Simulation summary

* amorphous In-Ga-Zn oxide (In:Ga:Zn = 3:1:2), In atom (bonded to 6 O at 2.14 to 2.25 Å), defect-free, quenched sample 3: r²SCAN (remark: such values missed their lab check, which had only other elements; a learned potential made the glass) indium-115 quadrupolar coupling C_Q 168 MHz, asymmetry parameter η of the electric field gradient tensor 0.28
* interstitial C at the RuAl(110)/Si-terminated 3C-SiC(111) interface, 1 solute per 1.64 nm², 13:20 surface unit cell match, twist angle 16.1°, SiC strain 0.8% and -1.3%: r²SCAN (remark: this method missed its lab check; an idealized interface, with no sites tried inside the SiC; the host has moments that may be an artifact; includes a transfer of charge that parted faces wouldn't have) ΔW_sep per solute atom (Rice-Wang), solute on the SiC fracture surface, negative for embrittlement -0.67 eV, solute effect on work of separation, ΔW_sep per unit area, solute on the SiC cleavage surface -0.07 J m-2
* gaseous MoO2Cl(OtBu), name: (tert-butoxo)chlorodioxomolybdenum: ωB97X-D3(BJ) Mo partial atomic charge (Hirshfeld) 0.92 e, Hirshfeld charge q per single-atom O ligand on the central Mo -0.34 e, Cl partial atomic charge (Hirshfeld) -0.19 e, net Hirshfeld charge on the OtBu ligand -0.05 e
* t-phase Hf0.5Zr0.5O2 (P42/nmc) with 9.38% Ba (cation-site basis) and 4.69% compensating O vacancies (O-site basis), zero pressure, one Zr15Hf14Ba3O61 SQS: LDA (remark: the same calculation in r2SCAN+rVV10 missed its lab check; the tetragonal cell is distorted, and is tetragonal only on average) ⟨ε^S⟩, static relative permittivity 29.2, lowest principal static dielectric constant at constant strain 25.4, intermediate principal static dielectric constant at constant strain 29.5, maximum principal static dielectric constant, strain-clamped 32.8
* F_O in a-InGaZnO4 (cooling rate 3 K/ps), O position, pre-defect bond distances (Å): 1.85 (Ga), 1.96 (Zn), 2.16 (In), 2.38 (In): HISS (remark: a learned potential made the glass; not checked against measurements; one site in one model) energy change on filling the oxygen vacancy from ½F2 (charge 0 before and +1 after, Fermi level at the conduction band edge, negative if favourable) -3.72 eV, energy change on filling the oxygen vacancy from ½F2 (charge +2 before and +1 after, Fermi level at the conduction band edge, negative if favourable) -5.98 eV
* reaction IrO* → Ir* + O* on Ir(111) precovered with 7.8 O per nm², lateral cell area: 1.03 nm²: r2SCAN+rVV10//rev-vdW-DF2 (remark: the same calculation in rev-vdW-DF2 missed its lab check on clean surfaces' barriers) activation barrier relative to the adsorbed reactant 2.47 eV, transition-state destabilization relative to the clean surface, both energies referenced to the gas (positive = less stable) 1.90 eV
* 2H-WS2, Cu interstitial, best-case growth conditions for incorporation, μ_Cu = 0 eV with the elemental standard state as zero: r2SCAN+rVV10 with HSE06 band edges (remark: a lower state may be missing; not checked against measurements) charge-state +1 formation energy (EF at the VB maximum) 0.47 eV, charge-state -1 formation energy (EF at the VB maximum) 3.91 eV, formation energy for EF in the middle of the band gap 1.26 eV
* diamond cubic Si in Fd-3m, cubic, O interstitial adjacent to a C interstitial, charge +1, spin 1/2, about Cs symmetry, nucleus: Si with 4 Si at 2.32 to 2.36 Å, 3.38 Å from the atom with the most spin, mean of 2 alike: HSE06 (remark: sensitive to the k-mesh) net unpaired spin inside the atomic Voronoi polyhedron 0.041 electrons, s contribution to the site's PAW-sphere spin magnetisation 0.005 electrons, site-projected net spin of p character (PAW sphere) 0.017 electrons, Nd↑ − Nd↓ in the atom's PAW sphere 0.001 electrons
* splitting of the Si–H bond of the silicon-mimicking cluster Si(SiH3)3-H by a water molecule with NH3 assisting in aqueous media, 3 additional explicit water molecules, 1 M etchant, associative mechanism: LC-ωPBE-D3(BJ)/SMD//B3LYP-D4 (remark: this method missed its lab check; the change with temperature is unreliable) log10(k_Eyring/s⁻¹) per bond at 80 °C with 1 mol/L etchant -4.3
* rock-salt ZnO doped with 8.33 at.% Be (cation basis), zero pressure, one Zn44Be4O48 SQS: HSE06 on r2SCAN+rVV10 geometries (remark: not checked against measurements) valence-band-edge shift from the wurtzite phase, referenced to the anions 0.10 eV, shift of the conduction band minimum from its wurtzite-phase value, referenced to the anions 0.20 eV
* uncovered (111) face of copper, O atom (in Cl3MoO; bonded to Mo, and to Cu of the surface) of reacted MoOCl4 (split into Cl3MoO (on Cu) and Cl (on Cu)), adsorbed at an areal density of 1.14/nm²: r2SCAN ΔSCF on r2SCAN+rVV10 geometries (remark: not checked against measurements; other products may be lower) ΔBE(O 1s) vs. O bonded to Mo in MoOCl4(g) (adsorbate-free surface work function Φ added) -3.66 eV, initial-state component of the O 1s binding energy shift with respect to O bound to Mo in gaseous MoOCl4, vacuum-referenced by adding the adsorbate-free surface's work function -1.11 eV, electronic relaxation part of the work-function-corrected oxygen 1s XPS shift vs. O attached to Mo in MoOCl4 vapour (Φ of the adsorbate-free surface added) -2.55 eV
* yttrium platinum silicide (YPt2Si2) in P4/nmm, tetragonal, crystal structure from r2SCAN: PBEsol + Boltzmann transport with a constant relaxation time (remark: the same calculation in r2SCAN missed its lab check on Hall coefficients for a constant mean free path) weak-field ordinary Hall coefficient at 295 K with the magnetic field along the a axis 1.16 ×10⁻¹⁰ m³/C, initial slope dρ_H/dB of the ordinary Hall resistivity at 295 K for B ∥ c (negative if electron-like) 0.191 ×10⁻¹⁰ m³/C, ordinary Hall coefficient R0 in the weak-field limit at 295 K, averaged over directions (negative for electron-like carriers) 0.837 ×10⁻¹⁰ m³/C
* Ta(CH3)2Cl* → Ta(CH3)2* + Cl* on the Si-terminated TaSi2(10-12) surface: harmonic transition-state theory on RPBE//rev-vdW-DF2 log10 of the reverse rate constant in s⁻¹ at 300 °C, per site at unit coverages 9.2
* the product complex of the gas-phase protolysis Ir(acac)(CO)2 + HI → IrI(CO)2 + Hacac, singlet; Hacac: acetylacetone (enol), acac: acetylacetonate: ωB97X-D3(BJ) entropy with respect to the infinitely separated reactants (298 K, 1 bar) -129.5 J/(mol K), Σq_Hirshfeld (atoms of reactant 1) 0.12 e
* gas-phase ion-pair formation e⁻ + GeCl3(OEt) → GeCl2(OEt)⁺ + Cl⁻ + e⁻: PBE0-D3(BJ)//ωB97X-D3(BJ) (remark: not checked against measurements) thermodynamic threshold energy at 0 K 8.23 eV
* wurtzite AlN, Br substitutional on N, q = +2: r²SCAN off-centre shift of bromine relative to the lattice site 0.14 Å
* 4H-SiC(0001), with one OH on each top Si atom, gain peak (mostly the antisymmetric deformation of CH3 bonded to Si; the lower in wavenumber of 2 such) in the infrared difference spectrum (after less before, reacting groups only, field normal to the surface, 20 cm-1 line width) of the step O-H* + SiMe3(NMe2) → O-SiMe3* + HNMe2, 1.0 nm² cell: r2SCAN+rVV10 (remark: not checked against measurements; an idealized termination; the product may have lower forms) IR intensity increase ΔI per cell, as one line of the same peak height 2.3 km/mol
* Ca-Au compound Ca3Au in Pnma, orthorhombic, after r2SCAN structural relaxation, unit cell with c < a < b: r2SCAN + Boltzmann transport with a constant relaxation time (remark: this method missed its lab check on Hall coefficients for a constant mean free path; a component's sign depends on the scattering that is assumed) weak-field ordinary Hall coefficient at 295 K with the magnetic field along the a axis 4.59 ×10⁻¹⁰ m³/C, normal Hall coefficient at 295 K (low field along b, negative for n-type conduction) 5.03 ×10⁻¹⁰ m³/C, initial slope dρ_H/dB of the ordinary Hall resistivity at 295 K for B ∥ c (negative if electron-like) 5.21 ×10⁻¹⁰ m³/C, ordinary Hall coefficient R0 in the weak-field limit at 295 K, averaged over directions (negative for electron-like carriers) 4.94 ×10⁻¹⁰ m³/C
* α-quartz SiO2(0001) with 9.7 geminal silanols per nm², surface O atom (bonded to Si; accepting an H bond from N, accepting an H bond from O; 0.3 Å below the adsorbate-free surface's top heavy atom) beside reacted HfCp(NMe2)3 (turned into C11H25HfN3 (with H2 from the slab, on O)), coverage 0.70 per nm²: PBEsol ΔSCF on r2SCAN+rVV10 geometries (remark: its lab check passed, but had no case like this; other products may be lower) O 1s core-level binding energy (CLBE, from the surface's pre-adsorption vacuum level, aligned to one measured peak) 535.36 eV, EB(O 1s) − EB(substrate O 1s) -2.62 eV
* baddeleyite-type HfO2, F interstitial adjacent to a C substitutional on O, net charge 0, electron spin 1/2, host O site with 3 bonds to Hf averaging 2.08 Å, symmetry close to C1: r2SCAN on HSE06 geometries (remark: a lower, rearranged state exists) net spin magnetization summed over all C sites 0.68 electrons, net spin magnetization summed over all F sites 0.03 electrons, net spin magnetization summed over all Hf sites 0.07 electrons, net spin magnetization summed over all O sites 0.23 electrons
* isolated neutral Ti–V diatomic system, for the lowest-energy unrestricted determinant found: scalar-relativistic MP2 (remark: less sure, as one determinant describes the pair poorly; unlike r2SCAN's) Nα − Nβ at R = 1.5 Å 1, Nα − Nβ at R = 1.6 Å 1, Nα − Nβ at R = 1.8 Å 1
* Ni adatom on free-standing monolayer GaS: rev-vdW-DF2 lowest-energy charge state for a mid-gap Fermi level 0.00 e
* one Li atom on free-standing pristine monolayer 1T-TiS2, where it lands: r2SCAN+rVV10 electrons lost by Li according to Bader charge analysis 0.91 e, m_Hirshfeld(Li) 0.00 μ_B, net spin magnetization 0 μ_B, shortest lithium–sulfur distance 2.37 Å
* aqueous cleavage of the B-O bond of B(OH)2-OSi(OH)3 (a cluster model of borosilicate glass) by HF2⁻ with NH4⁺, explicit solvation by 3 extra waters, 1 molar etchant in preassociated form, associative channel: r2SCAN-D4/SMD//B3LYP-D4 (remark: this method missed its lab check; the change with temperature is unreliable) decadic logarithm of the Eyring–Polanyi rate per bond in s⁻¹ at 80 °C with the pre-formed etchant complex at 1 mol dm⁻³ 6.5
* hydroxylated wz-ZnO(0001) (5.6 μ-OH nm⁻²), surface O atom (bonded to 3 Zn, and to Zn of the adsorbate; level with the adsorbate-free surface's top heavy atom) beside the adsorbed product of the step O-ZnEt* + O3 → O-Zn(CH2CH2-OOOH)* (earlier: ZnEt2 binds at O-H and loses Et as C2H6), adsorbed at an areal density of 0.92/nm²: r2SCAN ΔSCF on r2SCAN+rVV10 geometries (remark: its lab check passed, but had no case like this; the slab has an unscreened polarization field; the product may have lower forms) ΔBE_final(O 1s) vs. substrate peak -0.08 eV
* gas-phase formation of Ru(SiH3)Cl3 and HCl from RuCl4 and SiH4 by silylation: ωB97X-D3(BJ) (remark: a species has a lower, rearranged form) Ru-Si distance (new bond, first product) 2.36 Å, Mayer bond order (MBO) of the newly formed Ru–Si bond in the first product 0.94, Hirshfeld charge q(Ru) in the first product 0.43 e
* bare α-Al2O3 (0001) substrate, surface Al atom (bonded to 3 O, and to Cl of the adsorbate; 0.4 Å above the adsorbate-free surface's top heavy atom) beside reacted BCl3 (split into BCl2 (on Al and O) and Cl (on Al)), adsorbed at an areal density of 0.73/nm²: PBEsol ΔSCF on r2SCAN+rVV10 geometries (remark: its lab check passed, but had no case like this; other products may be lower) EB(Al 2p3/2) − EB(substrate Al 2p3/2) 0.82 eV
* amorphous SiBCN with 8% H (modelled as Si28B24N54C8H10), reaction Si-C + NH3 → Si-NH2 + H-C of one molecule with one Si-C bond, at one 1.88 Å bond picked as typical, with the attacked Si bonded to 3 N and 1 C, and the leaving C to 1 B and 3 Si at angles of 77°, 99° and 115° to the bond: rev-vdW-DF2 on r2SCAN+rVV10 geometries (remark: the same calculation in r2SCAN+rVV10 missed its lab check on reaction energies; the glass is a bond-switching model; this glass's gap and easiest reactions may be those of defects; counted from a lower form of the glass) overall reaction energy from the free gas molecule and guest-free glass to the product (negative if downhill) 0.10 eV
* clean (111) facet of Pt, reaction aniline → C6H6N* + H* (by C-H scission), slab cell with a surface area of 1.07 nm²: RPBE//r2SCAN+rVV10 (remark: not checked against measurements; its electronic state is in doubt) annealed-surface reaction energy, separated reactants to adsorbed products 0.81 eV
* uncovered (110) face of molybdenum, N atom (in C2H6N; bonded to 2 C, and to 2 Mo of the surface) of the adsorbed product of the step SiMe3(NMe2) → SiMe3* + NMe2*, adsorbed at an areal density of 0.89/nm²: RPBE ΔSCF on r2SCAN+rVV10 geometries (remark: not checked against measurements; the product may have lower forms) N 1s core-level shift vs. N bound to 2 C and Si in gas-phase DMATMS after adding the work function of the adsorbate-free surface -0.76 eV
* an isolated pair of neutral Sc and I atoms, lowest electronic state found, relative to the separate atoms: scalar-relativistic r2SCAN (remark: not checked against measurements) interaction energy at a separation of 1.2 Å 84.31 eV, interaction energy at a separation of 1.3 Å 57.91 eV, interaction energy at a separation of 1.4 Å 39.92 eV, interaction energy at a separation of 1.5 Å 27.14 eV, interaction energy at a separation of 1.6 Å 18.00 eV, interaction energy at a separation of 1.8 Å 6.463 eV
* surface reaction Co(CH3N(CH3)CH2CHN(CH3)CH3)_ads → Co_ads + CH3N(CH3)CH2CHN(CH3)CH3_ads on Co(0001): optB88-vdW//rev-vdW-DF2 (remark: the same calculation in rev-vdW-DF2 missed its lab check) activation barrier relative to the adsorbed reactant 0.92 eV